| Compound | Space group | Functional | net spin moment [μ_B/atom] |
|---|---|---|---|
| HfMnF₆ | R3̄ | r2SCAN+U | 0.00 |
| MnZn₃Se₄ | I4̄2m | r²SCAN | 0.00 |
| BaVSi2O7 | Cmcm | r2SCAN+U | 0.00 |
| ZrCu₃Cs₂F₁₂ | R3̄m | r²SCAN | 0.06 |
| MnBF₅ | C2/c | r2SCAN+U | 0.00 |
| MnBa₄Sb₃O₁₂ | Im3̄m | r2SCAN+U | 0.00 |
| Cr₃AlZn₂S₈ | R3̄m | r²SCAN | 0.00 |
| CsCrV2O7 | P2/c | r2SCAN+U | 0.27 |